Calculated properties

crystal  space group  case  method  ionization potential (IP) [eV]
wurtzite BeO(11-20) slab  -  5.4 Å thin film  SCAN  7.71
Ba<sub>2</sub>LaNbO<sub>6</sub>(010) slab  C2/m  6.1 Å thin film  DFT-PBEsol  4.65